Calculations on orthorhombic tellurium dioxide (TeO$_2$) (Pbcn, orthorhombic) with DFT-HSE06 yield a formation energy from the elements of -0.94 eV atom⁻¹. When TeO2 (P41212) is measured, the formation enthalpy is -77.1 kcal/mol (298 K). With DFT-r2SCAN, we obtain for orthorhombic CdIn$_7$Ga$_2$ON$_9$ (Pmc2$_1$, orthorhombic) a formation energy from the elements of -0.30 eV atom⁻¹. Calculations on CuPt-type InAlP$_2$ with DFT-r2SCAN yield a formation energy from the elements of -0.53 eV atom⁻¹. Calculations on PbTe (P63/mmc) with r2SCAN+rVV10 yield a formation energy from the elements of -0.47 eV atom⁻¹. When PbTe (B1, Fm-3m) is measured, the formation enthalpy is -73.2 kJ/mol, or -0.379 eV/atom (298 K).